First-principles data

crystal	symmetry	system	functional	result
Sr2SBr2	P-3m1	La on Sr's site	the study of a defect in HSE06 (with r2SCAN+rVV10's lattice and size correction)	defect acceptor charge transition level (CTL) relative to E_V from the HSE06 hybrid functional 4.46 eV; HSE06 trap depth of the deepest defect level, relative to the nearest band edge 0.64 eV; E_C − E_D of the dopant (HSE06) 0.64 eV
SbAsSe3	Pnma	missing selenium atom (v_Se)	the study of a defect in HSE06 (with r2SCAN+rVV10's lattice and size correction)	defect acceptor charge transition level (CTL) relative to E_V from the HSE06 hybrid functional 0.81 eV; depth of the deepest anion vacancy level from the nearest band edge (HSE06) 0.30 eV; donor ionisation energy E_C − E_D calculated with HSE06 0.30 eV
KSCN	Pbcm	oxygen dopant on a nitrogen site (O_N)	the study of a defect in HSE06 (in r2SCAN+rVV10's lattice)	defect acceptor charge transition level (CTL) relative to E_V from the HSE06 hybrid functional 3.56 eV; HSE06 trap depth of the deepest defect level, relative to the nearest band edge 2.47 eV; E_C − E_D of the dopant (HSE06) 2.80 eV
K2Y2B2TeO10	P2_1/c	silicon dopant on a boron site (Si_B)	the study of a defect in HSE06 (on r2SCAN's structures)	defect acceptor charge transition level (CTL) relative to E_V from the HSE06 hybrid functional 3.61 eV; HSE06 trap depth of the deepest defect level, relative to the nearest band edge 1.48 eV; E_C − E_D of the dopant (HSE06) 1.48 eV
ordered Ga0.75Al0.25P	P-43m	vanadium dopant on a gallium site	the study of a defect in HSE06 (with r2SCAN's lattice and size correction)	defect acceptor charge transition level (CTL) relative to E_V from the HSE06 hybrid functional 1.72 eV; HSE06 trap depth of the deepest defect level, relative to the nearest band edge 0.58 eV
ZrSnO3	R-3	arsenic dopant on a zirconium site (As_Zr)	the study of a defect in HSE06 (with r2SCAN+rVV10's lattice and size correction)	defect acceptor charge transition level (CTL) relative to E_V from the HSE06 hybrid functional 1.04 eV; HSE06 trap depth of the deepest defect level, relative to the nearest band edge 1.04 eV; arsenic donor binding energy below the conduction band edge with the HSE06 hybrid functional 1.94 eV
Ca3MgO4	Cmmm	lanthanum dopant on a calcium site (La_Ca)	the study of a defect in HSE06 (with r2SCAN's lattice and size correction)	defect acceptor charge transition level (CTL) relative to E_V from the HSE06 hybrid functional 5.12 eV; HSE06 trap depth of the deepest defect level, relative to the nearest band edge 0.54 eV; E_C − E_D of the dopant (HSE06) 0.54 eV
CdC2O2N2H6I2	P-1	cobalt dopant on a cadmium site (Co_Cd)	the study of a defect in HSE06 (in r2SCAN+rVV10's lattice)	defect acceptor charge transition level (CTL) relative to E_V from the HSE06 hybrid functional 3.08 eV; HSE06 trap depth of the deepest defect level, relative to the nearest band edge 0.97 eV
CsHf2Cl9	P2/c	niobium dopant on a hafnium site (Nb_Hf)	the study of a defect in HSE06 (on r2SCAN+rVV10's structures)	defect acceptor charge transition level (CTL) relative to E_V from the HSE06 hybrid functional 4.06 eV; HSE06 trap depth of the deepest defect level, relative to the nearest band edge 2.21 eV; E_C − E_D of the dopant (HSE06) 3.00 eV
HfSe2S	P2_1/m	missing hafnium atom (v_Hf)	the study of a defect in HSE06 (with r2SCAN+rVV10's lattice and size correction)	defect acceptor charge transition level (CTL) relative to E_V from the HSE06 hybrid functional 0.80 eV
Sc2TiO5	Cmc21	Sc vacancy	the study of a defect in HSE06 (with r2SCAN's lattice and size correction)	defect acceptor charge transition level (CTL) relative to E_V from the HSE06 hybrid functional 2.23 eV; HSE06 trap depth of the deepest defect level, relative to the nearest band edge 2.23 eV
Na2Y2B2TeO10	P2_1/c	silicon dopant on a boron site (Si_B)	the study of a defect in HSE06 (on r2SCAN's structures)	defect acceptor charge transition level (CTL) relative to E_V from the HSE06 hybrid functional 3.06 eV; HSE06 trap depth of the deepest defect level, relative to the nearest band edge 1.97 eV; E_C − E_D of the dopant (HSE06) 1.97 eV